Computed values

The etch step F2(g) → F (on a further Ge) + F (on its neighbour Si and the site's own Ge), with the surface's Si-Ge (the named bond) parted (the first reaction of F2 near the Ge-Si back bond of (*Si)2(*SiF)GeF) on F-terminated Si$_{0.5}$Ge$_{0.5}$(100)-(2×1) surface with one F per dimer atom (near the site: one Si atom starts bonded to Si at 2.35, Ge at 2.39, Ge at 2.40, Ge at 2.40 Å, 1.22 nm² cell) was studied in r²SCAN+rVV10 (remark: one random arrangement of the alloy), where its F···F separation in the transition state, a bond that is broken equals 1.44 Å and its lower bound on the imaginary-mode wavenumber of the transition state equals 137 cm^-1.